When melt-quenched amorphous As$_{33}$S$_{39}$Se$_{28}$ is calculated with DFT-r2SCAN (remark: a learned potential made the glass), the static dielectric constant is 8.12. We ran r2SCAN+rVV10 on melt-quenched amorphous 33.6Al$_{2}$O$_{3}$-22.7B$_{2}$O$_{3}$-29.7ZrO$_{2}$-14.1SiO$_{2}$ (mol%) (remark: a learned potential made the glass) and found that its density is 3.202 g/cm³, its Young's modulus is 100 GPa, its mean coordination of the cations is 4.38, its mean bond length is 1.791 Å and its formation energy is -3.06 eV/atom. When melt-quenched amorphous B$_{52}$N$_{48}$ (2.474 g/cm3) is calculated with r2SCAN+rVV10 (remark: a learned potential made the glass), the Young's modulus is 241 GPa, the mean coordination is 3.13, the mean bond length is 1.472 Å, the formation energy is -0.884 eV/atom and the pressure is 4.5 GPa. We ran r2SCAN+rVV10 on melt-quenched amorphous Sb$_{50}$As$_{15}$Te$_{35}$ (remark: a learned potential made the glass) and found that its density is 5.920 g/cm³, its Young's modulus is 25.6 GPa, its mean coordination is 2.81, its mean bond length is 2.834 Å and its formation energy is 0.0618 eV/atom. When melt-quenched amorphous 67.5SiO$_{2}$-16.6B$_{2}$O$_{3}$-15.9Al$_{2}$O$_{3}$ (mol%) is calculated with r2SCAN+rVV10 (remark: a learned potential made the glass), the density is 2.234 g/cm³, the Young's modulus is 62.1 GPa, the mean coordination of the cations is 3.77, the mean bond length is 1.605 Å and the formation energy is -2.88 eV/atom. When melt-quenched amorphous 38.9Bi$_{2}$O$_{3}$-61.1PbO (mol%) is calculated with DFT-r2SCAN (remark: a learned potential made the glass), the static dielectric constant is 18.5. We ran r2SCAN+rVV10 on melt-quenched amorphous As$_{20}$Se$_{80}$ (remark: a learned potential made the glass) and found that its density is 4.279 g/cm³, its Young's modulus is 12.3 GPa, its mean coordination is 2.20, its mean bond length is 2.396 Å and its formation energy is 0.0311 eV/atom. When amorphous Si66Y25Al9 oxynitride with 35% N is calculated with r2SCAN with HSE06's shift (remark: a learned potential made the glass), the theoretical Tauc gap is 4.98 eV and the refractive index at 633 nm is 1.830. We ran DFT-r2SCAN on a-Ni$_{43}$Au$_{40}$P$_{17}$ (remark: a learned potential made the glass) and found that its density is 12.79 g/cm³, its mean coordination is 11.1, its mean bond length is 2.641 Å and its formation energy is -0.139 eV/atom. We ran a learned potential on melt-quenched amorphous 90.1SiO$_{2}$-4.7Al$_{2}$O$_{3}$-5.2MgO (mol%) and found that its density is 2.226 g/cm³, its number density is 66.81 atoms/nm³ and its mean coordination of the cations is 4.036. We ran r2SCAN with HSE06's shift on melt-quenched amorphous Si$_{15}$B$_{17}$N$_{38}$H$_{30}$ (2.367 g/cm3) (remark: a learned potential made the glass; this method failed a lab check: refractive index) and found that its refractive index at 633 nm is 2.000. When melt-quenched amorphous Si$_{35}$C$_{57}$H$_{8}$ (2.580 g/cm3) is calculated with r2SCAN with HSE06's shift (remark: a learned potential made the glass; this method failed a lab check: refractive index), the refractive index at 633 nm is 2.654. We ran r2SCAN+rVV10 on amorphous Ta50Bi26Nb24 oxide (remark: a learned potential made the glass) and found that its density is 7.000 g/cm³, its Young's modulus is 71.6 GPa, its mean coordination of the cations is 5.69, its mean bond length is 2.066 Å and its formation energy is -2.66 eV/atom. We ran DFT-r2SCAN on melt-quenched amorphous 50ZrO$_{2}$-25PbO-25TiO$_{2}$ (mol%) (remark: a learned potential made the glass) and found that its static dielectric constant is 23.9. We ran r2SCAN with HSE06's shift on melt-quenched amorphous 69.3SiO$_{2}$-22.2Al$_{2}$O$_{3}$-8.5Y$_{2}$O$_{3}$ (mol%) (remark: a learned potential made the glass) and found that its theoretical Tauc gap is 6.56 eV and its refractive index at 633 nm is 1.593. When melt-quenched amorphous Sb$_{20}$Ge$_{17}$S$_{47}$Te$_{16}$ is calculated with DFT-r2SCAN (remark: a learned potential made the glass), the static dielectric constant is 13.0.